First-principles data

BiRh2O5 (Pnma) was studied in r2SCAN, where its ε″ (interband, 3 eV) equals 6.7 and its ε″ (interband, 5 eV) equals 7.9.
Within r2SCAN, Zr2TiPd4As4 (Pm) is found to have a shortest Pd–As bond length of 2.47 Å, a shortest Zr–As bond length of 2.65 Å and a shortest Ti–As bond length of 2.70 Å.
Within r2SCAN, CrMn4Co3 (P4/mmm) is found to have a Cr 3d orbital occupancy per atom of 5.0, an occupied Cr 3d band center relative to the Fermi level of -2.62 eV, a Mn 3d orbital occupancy per atom of 5.7, an occupied Mn 3d band center relative to the Fermi level of -2.27 eV, a Co 3d orbital occupancy per atom of 7.9 and an occupied Co 3d band center relative to the Fermi level of -1.79 eV.
tetragonal Ba3SnTe4 (P4/mmm, #123) was studied in r2SCAN+rVV10 shifted to the HSE06 gap, where its refractive index n (λ → ∞) equals 3.01, its electronic contribution to the dielectric constant equals 9.05, its RI at 589 nm equals 2.41, its static electronic birefringence equals 0.404, its Δn at 589 nm equals 0.691 and its lowest photon energy with direct absorption coefficient α_dir ≥ 1 μm⁻¹ equals 1.39 eV.
Within r2SCAN, orthorhombic CuPdIrS4 (Imma, #74) is found to have a density of states at the Fermi level of 0.12 per eV per atom.
Ca7SnN6 (Ibam) was studied in r2SCAN, where its me* along a equals 0.29 mₑ, its effective mass of electrons along the crystallographic b axis equals 0.34 mₑ and its electron effective mass along [001] equals 0.35 mₑ.
monoclinic SrGe2O3S2 (P21/c, #14) was studied in r2SCAN, where its V/N equals 18.6 Å^3/atom.
Within r2SCAN, Hf3Rh2CuZn3 (P-62m) is found to have an unscreened Drude plasma frequency ħω_p of 3.39 eV, a smallest eigenvalue of the unscreened plasma frequency tensor of 2.59 eV, a lowest plasmon energy of 14.46 eV, a solar-weighted absorptance of an optically thick sample of 40 %, a fraction of daylight transmitted by a 10-nm-thick film of 25 % and a bandwidth of hyperbolic dispersion of 0.00 eV.
PuPd (Pnma) was studied in r2SCAN, where its unscreened Drude plasma frequency ħω_p equals 3.06 eV, its lowest plasmon energy equals 11.70 eV, its plasmonic FOM (−Re ε/Im ε) at 633 nm equals 0.05, its solar-weighted absorptance of an optically thick sample equals 44 %, its fraction of daylight transmitted by a 10-nm-thick film equals 26 % and its bandwidth of hyperbolic dispersion equals 0.00 eV.
orthorhombic CaZnGa (Pnma, #62) was studied in r2SCAN, where its shortest Zn–Ga bond length equals 2.58 Å and its shortest Ca–Zn bond length equals 3.08 Å.
Within r2SCAN, monoclinic BiGaTi2S6 (P21/m, #11) is found to have a worst-axis ρ0λ of 594 ×10⁻¹⁶ Ω m² and a transport spin polarization Pt of 100 %.
monoclinic NaBa2AcTe4 (P2/m, #10) was studied in r2SCAN+rVV10, where its Ba 5p orbital occupancy per atom equals 6.0, its centroid of the occupied Ba 5p PDOS (E_VBM = 0) equals -12.72 eV, its Ac 6d orbital occupancy per atom equals 1.9, its Ac 5f orbital occupancy per atom equals 0.4, its centroid of the occupied Ac 5f PDOS (E_VBM = 0) equals -1.92 eV and its Te 5s orbital occupancy per atom equals 1.8.